DFT results

We ran r²SCAN on Tb2O3 [Ia-3] and found that its mean Bader charge (Tb) is 2.16 e and its mean Bader charge (O) is -1.44 e.
We ran r²SCAN on tetragonal AuCuSc<sub>2</sub>C [P4/mmm, no. 123] and found that its field gradient Vzz (Sc) is -10.1 ×10²¹ V/m², its field gradient's asymmetry (Sc) is 0.01, its quadrupole coupling size (Sc) is 53.6 MHz, its highest NQR line (Sc) is 11.5 MHz, its field gradient Vzz (Cu) is -8.31 ×10²¹ V/m² and its field gradient's asymmetry (Cu) is 0.00.